Calculated properties

| Compound | Space group | Case | experimental value | Functional | Result |
|---|---|---|---|---|---|
| ScB2O4F | Amm2 | - | - | HSE06 | calculated smallest direct gap 6.44 eV |
| rutile MnF2 | P42/mnm | share: 50 | band gap 9.0 eV (rutile) | PBE0 with 50% exact exchange | PBE0 bandgap (50% HF exchange) 8.94 eV |
| La2Sc3Ta4N11 (lanthanum scandium tantalum nitride) | C2/m | ISPIN = 1 | - | PBE | D_calc 8.72 g cm⁻³; cohesive energy per atom 7.02 eV per atom; D(EF) 0.14 per eV per atom |
| CsCN | R3m | - | CsCN (cubic, Pm-3m): density 3.34 g/cm³ (298 K) | r2SCAN+rVV10 | D_calc 3.62 g cm⁻³; cohesive energy per atom 4.85 eV per atom |